DFT (r2SCAN) predicts that oxygen vacancy in amorphous In–Zn–O (In:Zn = 2:1) (number of atoms: 168, sample index: 7) (remark: a learned potential made the glass; not checked against measurements) has an average site energy over all O sites, referenced to the lowest-energy configuration found, q = +2, local relaxation only of 1.18 eV and a standard deviation of the energy among all O sites at charge state +2 after local relaxation only of 0.52 eV.